First-principles data

[HSE06 on r²SCAN geometries] low-density amorphous InGaZnO4 (5.53 g/cm³), O atom (bonded to 1 In, 1 Ga and 1 Zn at 1.85 to 2.10 Å), no defects, quench #5 (remark: such values missed their lab check; a learned potential made the glass): NQCC C_Q for ¹⁷O = 6.99 MHz